Within r²SCAN+rVV10, a two-dimensional (2D) nanosheet of PbSb2Te4 in R-3m (2-layer stack) is found to have an electron affinity of 4.3 eV. Within SevenNet-0+D3(BJ) (machine-learned potential), BiLaO2I2 in P4mm is found to have a formation energy of -2.1 eV/atom.